1. amorphous Al2O3 with an OH coverage of 7.2 nm⁻², etch step *Al + *OH + HCl(g) → *Al-Cl + H2O(g) (HCl turning OH into H2O), 1.11 nm² cell: r2SCAN+rVV10 (remark: one patch of a glass that a learned potential made; the saddle covers only a later part of the step; the surface is metastable, as it has a lower form) atomic charge of the reacting Al atom at the transition state from Bader analysis 2.59 e, atomic charge of the reacting O atom at the transition state from Bader analysis -1.33 e, atomic charge of the reacting Cl atom at the transition state from Bader analysis -0.78 e, atomic charge of the reacting H atom at the transition state from Bader analysis 0.62 e